Computed values

reaction Ru(dmbd)(CO)3* → Ru(CH3C(CH2)C(CH2)CH2)(CO)3* + H* on Ru(10-15) precovered with 5.9 O per nm², 1.69 nm² cell, dmbd: 2,3-dimethylbutadiene; r2SCAN+rVV10//rev-vdW-DF2 (remark: the same calculation in rev-vdW-DF2 missed its lab check on clean surfaces' barriers; the barrier may be too high, as the path starts above the reactants' lowest state; the layer rearranges into a higher form than its reference, and a lower one may exist; the search may have missed a lower arrangement of the layer); ETS − EIS, with the adsorbed reactant as initial state 1.23 eV; ETS relative to the gas-phase reactant -2.61 eV
the reaction SiF3I* → SiF3* + I* on Si-terminated ZrSi2(021) (axes c < a < b); r2SCAN+rVV10//rev-vdW-DF2 (remark: the same calculation in rev-vdW-DF2 missed its lab check; the saddle is mainly another motion than the bond's breaking); ETS − EIS, with the adsorbed reactant as initial state 0.09 eV; ETS relative to the gas-phase reactant -0.28 eV
reaction SiH3N(CH3)2* → N(CH3)2* + SiH3* on the Co/Si termination of CoSi(100) precovered by acac at 2.6 per nm², 1.56 nm² cell, acac: acetylacetonate; rev-vdW-DF2 (remark: this method missed its lab check on clean surfaces' barriers; it may split as it lands; only an estimate, as no saddle converged); ETS − EIS, with the adsorbed reactant as initial state 1.49 eV
dissociation of adsorbed Co(CO)3(NO) into adsorbed Co(CO)2(NO) and CO on the Al/Co-terminated CoAl(110) surface bearing 4.4 H atoms per nm², lateral cell area: 0.91 nm²; RPBE//rev-vdW-DF2; ETS − EIS, with the adsorbed reactant as initial state 0.08 eV; ETS relative to the gas-phase reactant -1.02 eV; ΔETS relative to the clean surface (gas-phase reference for both) 0.07 eV
reaction (CH3)2NNH2* → N(CH3)2* + NH2* on Rh(111) precovered with 1.9 (MeCp) per nm², lateral cell area: 1.57 nm²; r2SCAN+rVV10//rev-vdW-DF2 (remark: the same calculation in rev-vdW-DF2 missed its lab check on clean surfaces' barriers; the slab's lower magnetic state isn't used); ETS − EIS, with the adsorbed reactant as initial state 0.40 eV
the reaction MoOCl4* → MoCl4* + O* on Si-terminated Mo3Si(110) precovered with 3.0 N(CH3)2 per nm², 1.35 nm² cell; rev-vdW-DF2 (remark: this method missed its lab check on clean surfaces' barriers; the barrier may be too high, as the path starts above the reactants' lowest state; the saddle has no imaginary mode on a rigid slab; the layer rearranges into a higher form than its reference, and a lower one may exist); ETS − EIS, with the adsorbed reactant as initial state 0.48 eV; ETS relative to the gas-phase reactant -2.63 eV; ΔETS relative to the clean surface (gas-phase reference for both) 0.39 eV
elementary step AlH(CH3)2Cl* → Al(CH3)2Cl* + H* on the Al/Cu-terminated η2-CuAl(001) surface, with cell axes ordered b < c < a; rev-vdW-DF2 (remark: this method missed its lab check); ETS − EIS, with the adsorbed reactant as initial state 0.56 eV
reaction Hf(cyclo[C(CH2)CHCHCHCH])(CH3O)(MeCp)(CH3)* → Hf(CH3O)(MeCp)(CH3)* + cyclo[C(CH2)CHCHCHCH]* on Si-terminated HfSi(210) (axes b < c < a); RPBE//rev-vdW-DF2 (remark: an adsorbate's ring lies on the surface, and has nearly left its metal); ETS − EIS, with the adsorbed reactant as initial state 0.58 eV
BF* + * → B* + F* on Ir(100), with * a surface site; RPBE//rev-vdW-DF2; ETS − EIS, with the adsorbed reactant as initial state 1.99 eV
the reaction AlCl3F* → AlCl2F* + Cl* on Al/Ru-terminated RuAl(110); rev-vdW-DF2 (remark: this method missed its lab check); ETS − EIS, with the adsorbed reactant as initial state 0.18 eV
decomposition of adsorbed SiF2I2 to adsorbed SiF2I and adsorbed I on the silicon-terminated (10-11) face of hexagonal MoSi2; rev-vdW-DF2 (remark: this method missed its lab check); ETS − EIS, with the adsorbed reactant as initial state 0.37 eV; ETS relative to the gas-phase reactant -0.18 eV
HCHO* → HCO* + H* on θ-CuAl2(101) (Al/Cu-terminated); optB88-vdW//rev-vdW-DF2 (remark: the same calculation in rev-vdW-DF2 missed its lab check); ETS − EIS, with the adsorbed reactant as initial state 1.13 eV; ETS relative to the gas-phase reactant -0.55 eV
the reaction CH3Cl* → CH3* + Cl* on Al-terminated Ni2Al3(10-11); rev-vdW-DF2 (remark: this method missed its lab check); ETS − EIS, with the adsorbed reactant as initial state 0.25 eV; ETS relative to the gas-phase reactant -0.21 eV
reaction Ni(iPr-dad)2* → Ni(iPr-dad)* + iPr-dad* on Ni/Si-terminated NiSi(111) precovered with 2.6 H per nm², 1.54 nm² cell, iPr-dad: 1,4-diisopropyl-1,4-diazabutadiene; optB88-vdW//rev-vdW-DF2 (remark: the same calculation in rev-vdW-DF2 missed its lab check on clean surfaces' barriers; the layer rearranges into a higher form than its reference, and a lower one may exist; DFT didn't follow the whole path; the saddle is mainly another motion than the bond's breaking); ETS − EIS, with the adsorbed reactant as initial state 1.01 eV
the reaction PFO* → PF* + O* on Pt(111); optB88-vdW//rev-vdW-DF2 (remark: the same calculation in rev-vdW-DF2 missed its lab check); ETS − EIS, with the adsorbed reactant as initial state 1.97 eV
the reaction Si2Cl6* → 2 SiCl3* on Si-terminated C54-TiSi2(111) precovered with 1.7 C6H6 per nm², 1.82 nm² cell; r2SCAN+rVV10//rev-vdW-DF2 (remark: the same calculation in rev-vdW-DF2 missed its lab check on clean surfaces' barriers; only an estimate, as no saddle converged); ETS − EIS, with the adsorbed reactant as initial state 0.75 eV; ETS relative to the gas-phase reactant 0.08 eV